First-principles data

Task: estimate the r2SCAN meta-GGA result for In₂Mn₆O₉ (P3̄1m).
Answer: ρ 5.87 g/cm3, energy relative to competing phases 84 meV atom⁻¹ and cohesive energy 4.74 eV per atom

Q: What does r²SCAN+rVV10 give for BaSnAs2 (I-42d)?
A: The total magnetic moment per atom is 0.00 Bohr magnetons per atom.

Q: What does r2SCAN meta-GGA give for Ta₄NiMg₃Bi₂La₂Sr₄O₂₄ (P1̄)?
A: The volume is 12.7 Å³ per atom.

Task: estimate the r2SCAN meta-GGA result for the (01-11) surface of Fe2Ga3 (P-3m1).
Answer: work function Φ 4.55 eV

Q: What does PBEsol, at the ground state's structure give for GdNaO₂ (R3̄m)?
A: The estimated depth of the Ce³⁺ 5d level below the conduction band edge is 0.10 eV.

Task: estimate the r²SCAN+rVV10 result for SrThBi2 (R-3m).
Answer: B_0 47 GPa

Q: What does r2SCAN meta-GGA give for ordered CoSe₀.₃₇₅S₁.₆₂₅ (P1)?
A: The volume is 14.6 Å³ per atom.

Task: estimate the r²SCAN+rVV10 result for the (001) surface of Cs3Li2GeAsP2 (C222).
Answer: electron affinity (semilocal DFT) 0.59 eV and semilocal ionization energy 1.40 eV